HfSiO4 in I41/amd, interstitial Cl
functional: r2SCAN with HSE06 band edges
(1+/1-) charge transition level above the VBM: 2.62 eV
(1+/1-) charge transition level below the CBM: 4.62 eV